compound  space group  method  remark  mean electron effective mass [electron masses]
Cs₂Rb₂BeAsP  #160  r2SCAN meta-GGA  -  0.31
CaHgIn₂F₁₀  #2  GGA-PBEsol  -  0.56
In₂Al₄As₃PSb₂  #5  r2SCAN meta-GGA  -  0.11
BaO₃  #41  r2SCAN meta-GGA  -  1.25
Ga₂SeSTe  #9  r2SCAN+D3(BJ)-ATM  -  0.41
ordered BaYAgS₂Te₀.₅Se₀.₅  #38  GGA-PBEsol  -  0.86
CuBi₂MnO₆  #12  HSE06 hybrid DFT  not the ground state  0.66
HgMgZnS₃  #8  r2SCAN meta-GGA  -  0.17